| Crystal | System | Theory | Remark | Result |
|---|---|---|---|---|
| freestanding (010)-oriented ZrO2 thin film 6 cation layers thick, cut from the ferroelectric orthorhombic Pca2_1 phase | P ∥ c, 1 HF(ads) per face, 27 Å² cell | r²SCAN+rVV10 | not checked against measurements | relative polar displacement (film center/bulk, along P_bulk) 111 %; magnitude of the lateral cation–anion polar displacement at the film's mid-thickness 0.320 Å; out-of-plane cation–anion polar displacement magnitude δ⊥ at the film center 0.000 Å |
| freestanding (100)-oriented HfO2 thin film 6 cation layers thick, cut from the ferroelectric orthorhombic Pca2_1 phase | c as the polar axis, 2 O removed from each side per 25 Å² cell, 2 F added for every O removed | r²SCAN+rVV10 | not checked against measurements | relative polar displacement (film center/bulk, along P_bulk) 101 %; magnitude of the lateral cation–anion polar displacement at the film's mid-thickness 0.289 Å; out-of-plane cation–anion polar displacement magnitude δ⊥ at the film center 0.000 Å |
| freestanding (011)-oriented Hf0.5Zr0.5O2 thin film 12 cation layers thick, cut from the ferroelectric orthorhombic Pca2_1 phase | P ∥ c, alt. Hf/Zr planes, F⁻ ads. on (+) face, O swapped for F on (−) face, 1 each per 37 Å² | r²SCAN+rVV10 | not checked against measurements | relative polar displacement (film center/bulk, along P_bulk) 104 %; magnitude of the lateral cation–anion polar displacement at the film's mid-thickness 0.203 Å; mid-slab polar offset of cations from anions in the direction of the positive surface 0.219 Å |